r2SCAN run on (100) Li2CdAl surface (F-43m, No. 216) finished: γ_surf = 0.99 J/m2
r²SCAN+rVV10 run on (11-23) LuCuZn2Te4 surface (R3m, No. 160) finished: γ_surf = 0.58 J/m2
r2SCAN run on CaGdCo4As4 (P4/mmm), (103) surface finished: γ_surf = 0.84 J/m2
r²SCAN+rVV10 run on (0001) Ti2SiTe2 surface (R-3m, No. 166) finished: γ_surf = 0.23 J/m2